Calculated properties

- In3Zn8La3 (space group No. 12), gallium replacing indium (8-fold site), 1-in-6 replacement: HSE substitution energy 0.00 eV
- Ti4LaCa3O12 (space group No. 6), vanadium replacing titanium (site 2 of 2), 1-in-8 replacement: GGA-PBEsol substitution energy 1.88 eV
- V2Ta3N5 (space group No. 187), oxygen replacing nitrogen (site 1 of 3), 1-in-20 replacement: HSE substitution energy -0.88 eV
- Zr5Si3 (space group Fmmm), Ge substituting for Si (9-fold site), 1 in 12: PET-OMat-S (machine-learned potential) substitution energy 0.26 eV
- Sn4CuPd (space group No. 69), silver replacing copper, 1-in-4 replacement: HSE substitution energy -0.03 eV
- Mo2Ta2SSe7 (space group No. 6), tellurium replacing selenium (site 4 of 7), 1-in-14 replacement: rVV10 substitution energy 0.79 eV
- Al4PtRu3 (space group No. 47), germanium replacing aluminum (next to 6 Al, 2 Pt and 6 Ru), 1-in-16 replacement: HSE substitution energy 0.61 eV
- RhCs3F6 (space group No. 148), barium replacing cesium (site 1 of 2), 1-in-9 replacement: GGA-PBEsol substitution energy -1.23 eV
- AlGa3PAs3 (space group No. 25), zinc replacing aluminum, 1-in-4 replacement: BEEF-vdW (remark: doubtful: it includes the strain energy of another functional's geometry) substitution energy 1.01 eV
- B2 PdCu (space group Pm-3m), Re substituting for Cu, 1 in 16: LDA (remark: doubtful: it includes the strain energy of another functional's geometry) substitution energy 0.82 eV
- CdK2P2O7 (space group No. 15), fluorine replacing oxygen (site 3 of 4), 1-in-14 replacement: SevenNet-l3i5+D3(BJ) (machine-learned potential) substitution energy 0.88 eV
- Au6TiZr (space group No. 12), sodium replacing zirconium, 1-in-4 replacement: r2SCAN+SOC (remark: doubtful: it includes the strain energy of another functional's geometry) substitution energy 1.35 eV
- RbAcIn2Br6 (space group R3), Zn substituting for In (site 1 of 2), 1 in 6: GGA-PBEsol substitution energy 1.44 eV
- Al5InSb6 (space group No. 6), tin replacing antimony (site 6 of 6), 1-in-12 replacement: r²SCAN substitution energy 1.28 eV
- ZrCo2Si2 (space group No. 139), germanium replacing silicon, 1-in-10 replacement: LDA (remark: doubtful: it includes the strain energy of another functional's geometry) substitution energy 0.91 eV
- VLaN2 (space group No. 144), oxygen replacing nitrogen, 1-in-18 replacement: HSE (remark: doubtful: it includes the strain energy of another functional's geometry) substitution energy -1.93 eV
- PtSnSe4 (space group No. 164), antimony replacing tin, 1-in-4 replacement: PET-OMAD-S (machine-learned potential) (remark: doubtful: it includes the strain energy of another functional's geometry) substitution energy 0.61 eV
- Al5InAs5Sb (space group No. 6), selenium replacing arsenic (site 2 of 5), 1-in-20 replacement: r²SCAN substitution energy 0.58 eV
- Al4Ni2PtRu (space group No. 123), silver replacing platinum, 1-in-4 replacement: PET-OMat-S (machine-learned potential) substitution energy 2.32 eV
- Mo3Te4 (space group R-3), B substituting for Te (3-fold site), 1 in 16: PET-OMAD-S (machine-learned potential) substitution energy 3.08 eV
- RhZrMg2 (space group No. 216), cadmium replacing magnesium (next to 4 Mg and 4 Zr), 1-in-16 replacement: r²SCAN substitution energy -0.29 eV
- chalcopyrite cadmium tin arsenide, aluminum replacing cadmium, 1-in-8 replacement: r²SCAN (remark: doubtful) substitution energy -0.14 eV
- W2MgO6 (space group No. 31), strontium replacing magnesium, 1-in-4 replacement: GGA-PBEsol (remark: doubtful: this method may have relaxed the cell to another structure than the given one) substitution energy -1.34 eV
- braggite (Pt3PdS4), bismuth replacing sulfur, 1-in-16 replacement: GGA-PBEsol substitution energy 2.60 eV
- Cu3SbSe4 (space group No. 215), iodine replacing selenium, 1-in-16 replacement: PET-MAD-S 1.6 (machine-learned potential) substitution energy 0.21 eV
- trivanadium tetrasulfide (space group No. 176), titanium replacing vanadium, 1-in-12 replacement: PET-OMat-S (machine-learned potential) substitution energy -1.00 eV
- copper zinc silicon selenide (space group No. 31), arsenic replacing silicon, 1-in-4 replacement: r²SCAN substitution energy 1.82 eV
- HfAsP (space group P4/nmm), V substituting for Hf, 1 in 8: r²SCAN substitution energy 1.86 eV
- SnSiGe2 (space group No. 38), cobalt replacing silicon, 1-in-8 replacement: r2SCAN+rVV10 substitution energy 1.55 eV
- BaSr2Ag6 (space group P6/mmm), Zn substituting for Ag, 1 in 18: SevenNet-l3i5 (machine-learned potential) substitution energy 0.09 eV
- tetragonal tungsten trioxide (space group No. 130), tellurium replacing tungsten, 1-in-8 replacement: r²SCAN substitution energy 6.26 eV
- Sn3Ge4Si5 (space group Pm), Pb substituting for Si (site 3 of 5), 1 in 10: PET-OMat-S (machine-learned potential) substitution energy 0.71 eV